r2SCAN with a full core hole run on amorphous In-Ga oxide (In:Ga = 3:1), O atom (neighbours Ga at 1.97 Å (which has 6 O), In at 2.10 Å (5 O), In at 2.19 Å (6 O), In at 2.29 Å (6 O)), defect-free, quenched sample 7, 1 eV broadening, energy scale calibrated to ZnO's measured peak (remark: not checked against measurements; a learned potential made the glass) finished: oxygen K-edge photoabsorption cross section at peak 1 of 2 = 1.13 Mb, cross section at the 2nd of 2 maxima in the O K-edge NEXAFS = 1.02 Mb
r2SCAN with a full core hole run on amorphous In-Zn oxide (In:Zn = 1:3), O atom (neighbours Zn at 1.90 Å (which has 4 O), Zn at 2.01 Å (4 O), Zn at 2.02 Å (4 O), In at 2.08 Å (5 O); 2.39 Å from the defect) at an O vacancy (charge +2; the missing O was bonded to 2 In and 2 Zn; nearest metals Zn at 2.1 Å, Zn at 2.5 Å, In at 2.5 Å, Zn at 2.9 Å and In at 2.9 Å), 1 eV broadening, energy scale calibrated to ZnO's measured peak (remark: not checked against measurements; a learned potential made the glass; includes a lasting rearrangement of the glass) finished: oxygen K-edge photoabsorption cross section at peak 1 of 4 = 0.83 Mb, cross section at the 2nd of 4 maxima in the O K-edge NEXAFS = 0.73 Mb, σ_peak (O K-edge XAS, peak 3 of 4) = 0.95 Mb, absolute height of the 4th of 4 oxygen K-edge XAS peaks = 0.48 Mb
r2SCAN with half a core hole run on amorphous indium gallium zinc oxide with an atomic ratio of In:Ga:Zn = 3:1:1, O atom (neighbours Ga at 1.82 Å (which has 4 O), In at 2.09 Å (6 O), In at 2.09 Å (5 O)), defect-free, melt-quenched sample 7, broadened by 1 eV, energy scale aligned to the experimental peak of ZnO (remark: not checked against measurements; a learned potential made the glass) finished: oxygen K-edge photoabsorption cross section at peak 1 of 2 = 0.96 Mb, cross section at the 2nd of 2 maxima in the O K-edge NEXAFS = 1.12 Mb
LAK with a full core hole on r2SCAN geometries run on a-Ga-Zn-O (cation ratio Ga:Zn = 5:1), O atom (neighbours Ga at 1.85 Å (which has 4 O), Ga at 1.93 Å (5 O), Ga at 1.98 Å (5 O)), defect-free, melt-quenched sample 1, broadened by 1 eV, energy scale aligned to the experimental peak of ZnO (remark: not checked against measurements; a learned potential made the glass) finished: oxygen K-edge photoabsorption cross section at peak 1 of 5 = 1.08 Mb, cross section at the 2nd of 5 maxima in the O K-edge NEXAFS = 0.93 Mb, σ_peak (O K-edge XAS, peak 3 of 5) = 0.52 Mb, absolute height of the 4th of 5 oxygen K-edge XAS peaks = 0.49 Mb, absolute height of the 5th of 5 oxygen K-edge XAS peaks = 0.47 Mb
LAK with a full core hole on r2SCAN geometries run on amorphous Ga-Zn oxide (Ga:Zn = 1:2), O atom (neighbours Ga at 1.87 Å (which has 4 O), Zn at 2.00 Å (4 O), Zn at 2.05 Å (4 O), Zn at 2.13 Å (4 O)), defect-free, quenched sample 7, 1 eV broadening, energy scale calibrated to ZnO's measured peak (remark: not checked against measurements; a learned potential made the glass) finished: oxygen K-edge photoabsorption cross section at peak 1 of 3 = 1.13 Mb, cross section at the 2nd of 3 maxima in the O K-edge NEXAFS = 0.82 Mb, σ_peak (O K-edge XAS, peak 3 of 3) = 0.46 Mb
r2SCAN with half a core hole run on amorphous Ga-Zn oxide (Ga:Zn = 1:5), O atom (neighbours Zn at 1.85 Å (which has 3 O), Zn at 1.94 Å (4 O), Zn at 1.95 Å (4 O)), defect-free, quenched sample 1, 1 eV broadening, energy scale calibrated to ZnO's measured peak (remark: not checked against measurements; a learned potential made the glass) finished: oxygen K-edge photoabsorption cross section at peak 1 of 3 = 1.06 Mb, cross section at the 2nd of 3 maxima in the O K-edge NEXAFS = 0.75 Mb, σ_peak (O K-edge XAS, peak 3 of 3) = 0.56 Mb
r2SCAN with a full core hole run on low-density amorphous InGaZnO₄ (4.75 g/cm³), O atom (neighbours Ga at 1.86 Å (which has 4 O), Zn at 2.04 Å (4 O), Zn at 2.12 Å (4 O), In at 2.34 Å (6 O)), defect-free, melt-quenched sample 8, broadened by 1 eV, energy scale aligned to the experimental peak of ZnO (remark: not checked against measurements; a learned potential made the glass) finished: oxygen K-edge photoabsorption cross section at peak 1 of 3 = 0.77 Mb, cross section at the 2nd of 3 maxima in the O K-edge NEXAFS = 1.21 Mb, σ_peak (O K-edge XAS, peak 3 of 3) = 0.48 Mb
r2SCAN with a full core hole run on a-In-Zn-O (cation ratio In:Zn = 2:1), O atom (neighbours Zn at 2.04 Å (which has 4 O), In at 2.11 Å (5 O), In at 2.18 Å (6 O)), defect-free, melt-quenched sample 4, broadened by 1 eV, energy scale aligned to the experimental peak of ZnO (remark: not checked against measurements; a learned potential made the glass) finished: oxygen K-edge photoabsorption cross section at peak 1 of 5 = 0.97 Mb, cross section at the 2nd of 5 maxima in the O K-edge NEXAFS = 0.64 Mb, σ_peak (O K-edge XAS, peak 3 of 5) = 0.69 Mb, absolute height of the 4th of 5 oxygen K-edge XAS peaks = 0.41 Mb, absolute height of the 5th of 5 oxygen K-edge XAS peaks = 0.41 Mb
LAK with a full core hole on r2SCAN geometries run on amorphous indium gallium zinc oxide with an atomic ratio of In:Ga:Zn = 3:2:1, O atom (neighbours Ga at 1.87 Å (which has 5 O), In at 2.11 Å (6 O), In at 2.12 Å (6 O)), defect-free, melt-quenched sample 7, broadened by 1 eV, energy scale aligned to the experimental peak of ZnO (remark: not checked against measurements; a learned potential made the glass) finished: oxygen K-edge photoabsorption cross section at peak 1 of 2 = 1.19 Mb, cross section at the 2nd of 2 maxima in the O K-edge NEXAFS = 0.97 Mb
r2SCAN with half a core hole run on a-In-Zn-O (cation ratio In:Zn = 1:5), O atom (neighbours Zn at 2.11 Å (which has 5 O), In at 2.15 Å (5 O), In at 2.19 Å (6 O), In at 2.25 Å (6 O)), no defects, quench no. 1, restructured to lower energy, spectral broadening 1 eV, energy calibration based on the experimental peak position of ZnO (remark: not checked against measurements; a learned potential made the glass) finished: oxygen K-edge photoabsorption cross section at peak 1 of 3 = 1.11 Mb, cross section at the 2nd of 3 maxima in the O K-edge NEXAFS = 1.00 Mb, σ_peak (O K-edge XAS, peak 3 of 3) = 0.72 Mb
LAK with a full core hole on r2SCAN geometries run on amorphous indium gallium zinc oxide with an atomic ratio of In:Ga:Zn = 1:1:4, O atom (neighbours Ga at 1.87 Å (which has 5 O), Zn at 2.02 Å (4 O), Ga at 2.10 Å (5 O), In at 2.25 Å (5 O)), defect-free, melt-quenched sample 6, broadened by 1 eV, energy scale aligned to the experimental peak of ZnO (remark: not checked against measurements; a learned potential made the glass) finished: oxygen K-edge photoabsorption cross section at peak 1 of 3 = 0.80 Mb, cross section at the 2nd of 3 maxima in the O K-edge NEXAFS = 0.76 Mb, σ_peak (O K-edge XAS, peak 3 of 3) = 0.91 Mb
LAK with a full core hole on r2SCAN geometries run on amorphous In-Ga oxide (In:Ga = 1:2), O atom (neighbours Ga at 2.03 Å (which has 5 O), In at 2.08 Å (5 O), In at 2.11 Å (6 O), Ga at 2.12 Å (6 O)), defect-free, quenched sample 2, 1 eV broadening, energy scale calibrated to ZnO's measured peak (remark: not checked against measurements; a learned potential made the glass) finished: oxygen K-edge photoabsorption cross section at peak 1 of 2 = 0.83 Mb, cross section at the 2nd of 2 maxima in the O K-edge NEXAFS = 0.86 Mb
r2SCAN with a full core hole run on amorphous indium gallium zinc oxide with an atomic ratio of In:Ga:Zn = 2:1:3, O atom (neighbours Zn at 1.89 Å (which has 3 O), Ga at 1.90 Å (5 O), In at 2.12 Å (6 O)), defect-free, melt-quenched sample 7, broadened by 1 eV, energy scale aligned to the experimental peak of ZnO (remark: not checked against measurements; a learned potential made the glass) finished: oxygen K-edge photoabsorption cross section at peak 1 of 4 = 1.08 Mb, cross section at the 2nd of 4 maxima in the O K-edge NEXAFS = 0.65 Mb, σ_peak (O K-edge XAS, peak 3 of 4) = 0.79 Mb, absolute height of the 4th of 4 oxygen K-edge XAS peaks = 0.37 Mb
r2SCAN with a full core hole run on amorphous In-Zn oxide (In:Zn = 5:1), O atom (neighbours In at 2.05 Å (which has 5 O), In at 2.06 Å (5 O), In at 2.13 Å (6 O)), defect-free, quenched sample 3, 1 eV broadening, energy scale calibrated to ZnO's measured peak (remark: not checked against measurements; a learned potential made the glass) finished: oxygen K-edge photoabsorption cross section at peak 1 of 3 = 0.93 Mb, cross section at the 2nd of 3 maxima in the O K-edge NEXAFS = 0.70 Mb, σ_peak (O K-edge XAS, peak 3 of 3) = 0.58 Mb
r2SCAN with a full core hole run on amorphous In-Ga-Zn oxide (In:Ga:Zn = 10:1:1), O atom (neighbours In at 2.12 Å (which has 6 O), In at 2.15 Å (5 O), In at 2.20 Å (6 O), In at 2.27 Å (5 O)), defect-free, quenched sample 7, 1 eV broadening, energy scale calibrated to ZnO's measured peak (remark: not checked against measurements; a learned potential made the glass) finished: oxygen K-edge photoabsorption cross section at peak 1 of 2 = 1.19 Mb, cross section at the 2nd of 2 maxima in the O K-edge NEXAFS = 0.73 Mb
r2SCAN with a full core hole run on amorphous indium gallium zinc oxide with an atomic ratio of In:Ga:Zn = 2:1:2, O atom (neighbours Ga at 1.95 Å (which has 4 O), Ga at 1.99 Å (4 O), Zn at 2.11 Å (5 O), In at 2.33 Å (5 O); 1.64 Å from the defect) at an O vacancy (charge +2; the missing O was bonded to 2 In, 1 Ga and 1 Zn; nearest metals Ga at 1.6 Å, Zn at 1.9 Å, In at 2.5 Å, In at 2.7 Å and In at 3.3 Å), spectral broadening 1 eV, measured ZnO peak used as the energy calibration standard (remark: not checked against measurements; a learned potential made the glass; includes a lasting rearrangement of the glass) finished: oxygen K-edge photoabsorption cross section at peak 1 of 2 = 1.23 Mb, cross section at the 2nd of 2 maxima in the O K-edge NEXAFS = 0.62 Mb